DFT results

Formula	Space group	Method	ρ_calc [g/cm³]	⟨dNN⟩ [Å]	a-axis length [Å]	b [Å]	c lattice constant [Å]	Co-site bond length averaged over the 12 nearest neighbours [Å]
intermetallic MnCo8Pt2Pd	No. 38	DFT-r2SCAN	11.43	2.522	3.712	5.155	15.54	2.592